La2Au2CuPt3 (Cm), -1.2% biaxial strain in the (001) plane / DFT-r2SCAN / distance from platinum to the furthest atom in its first coordination sphere 3.162 Å / (001) out-of-plane strain 1.498 %